N on Si's site near the interface of pseudomorphic Si0.5Ge0.5 on Si(001), 3.1 Å on the silicon side of interface no. 1 by HISS (remark: one site in one model; shallow levels aren't counted) -> energetically favoured charge state with E_F at the top of the Si0.5Ge0.5 valence band 0.00 e, q(E_F = E_CBM), Si0.5Ge0.5 -1 e
Si dangling bond (backed by two Si and one Ge) with N in place of the Si near the interface of HfO2/SiO2 on Si0.5Ge0.5(001) strained to Si, 0.6 Å inside Si0.5Ge0.5 from interface 1, the top Si0.5Ge0.5 (001) surface capped by SiO2 by r2SCAN (remark: one site in one model; shallow levels aren't counted) -> energetically favoured charge state with E_F at the top of the Si0.5Ge0.5 valence band 0.00 e, q(E_F = E_CBM), Si0.5Ge0.5 -1 e